DFT results

compound, symmetry, functional, ΔHf [eV/atom]
RbAm2Cl6, "P-31m, no. 162", r2SCAN+rVV10, -2.45
Sc2NTe, "R-3m, no. 166", r²SCAN, -1.49
Ra2ThS6, P42/nmc, r2SCAN+rVV10, -1.90
ZnNiSi2O6, "C2/c, no. 15", r2SCAN+U, -2.46
Y2Ir4GaSi3, "P-4m2, no. 115", r²SCAN, -1.08
TlLaBr4, "C2/c, no. 15", r2SCAN+rVV10, -1.75
La6ZnSi2, Immm, r²SCAN, -0.45
MgZnNI, Pnma, r²SCAN, -0.70
CsRbAuF6, Cm, r²SCAN, -2.07
Ru2AlSi, P4/mmm, r²SCAN, -0.75
YCrPaO6, "P312, no. 149", r²SCAN, -3.17
LaCo2Zn2, "C2/m, no. 12", r²SCAN, -0.08
C6H2BrClI2, "P21, no. 4", r2SCAN+rVV10, 0.14
trichlorobiphenyl, "P-1, no. 2", r2SCAN+rVV10, -0.04
TiV2C3, "C2/m, no. 12", r²SCAN, -0.69
NpI4, "C2/c, no. 15", r2SCAN+rVV10, -1.09
HfMnSi, "I4/mmm, no. 139", r²SCAN, -0.66
La6In5Ge, "Cmmm, no. 65", r²SCAN, -0.65
Mn2NiCuSb2, "R3m, no. 160", r²SCAN, -0.27
C12H9N3O2S, "P-1, no. 2", r2SCAN+rVV10, -0.06
La2Pd6Si, "R-3m, no. 166", r²SCAN, -0.90
Ba3Fe(BO3)3, "R-3, no. 148", r2SCAN+U, -2.86
BaCoNpO5, "C2/c, no. 15", r2SCAN+U, -2.79
La3RhPd2InSn2, "Amm2, no. 38", r²SCAN, -0.94
K6BaBr8, "Fm-3m, no. 225", r2SCAN+rVV10, -2.06
Rb2CuMnI6, "Cm, no. 8", r2SCAN+U+rVV10, -0.94
C3H6F3O3SSe2, "P-1, no. 2", r2SCAN+rVV10, -0.75
SnSiTe3, P-31m, r2SCAN+rVV10, -0.19
AuAsF6, "F-43m, no. 216", r²SCAN, -1.79
K2BiPuO6, "Fm-3m, no. 225", r²SCAN, -2.07
Mg17Al11Sn, "Cm, no. 8", r²SCAN, -0.01
PbBiBS4, P21, r2SCAN+rVV10, -0.55